Simulation summary

α-Al2O3, Si_Al–C_Al center, charge +1, spin 1/2, about C3 symmetry | PBEsol on HSE06 geometries | sum of Al atomic spin populations: 0.06 electrons | sum of C atomic spin populations: 0.63 electrons | sum of O atomic spin populations: 0.31 electrons | sum of Si atomic spin populations: 0.00 electrons
AlN, V_N–Si_Al center, charge +1, spin 1/2, about Cs symmetry | DD-PBE0 on HSE06 geometries | sum of Al atomic spin populations: 0.38 electrons | sum of N atomic spin populations: 0.28 electrons | sum of Si atomic spin populations: 0.34 electrons